First-principles data

When rhombohedral C$_4$Cl$_3$CoO$_4$Ge in R3 (under an applied pressure of 2 GPa) is calculated with DD-RSH-CAM, the calculated minimum direct band gap is 6.907 eV.

When a nanosheet of Ge$_2$SSe$_3$ is calculated with HSE03, the calculated minimum direct band gap is 0.630 eV.